Computed values

With time-dependent r2SCAN, we obtain for Ac4MgAlSi6 in P63/mmc a main EELS peak energy (TDDFT) of 13.8 eV. Calculations on B₄EuOs in Cmmm with time-dependent LDA yield a main EELS peak energy (TDDFT) of 31.8 eV. With time-dependent r2SCAN, we obtain for Os₂Pt in R3̄m a main EELS peak energy (TDDFT) of 32.5 eV. Calculations on Mo2C in P-31m with time-dependent LDA yield a main EELS peak energy (TDDFT) of 25.5 eV.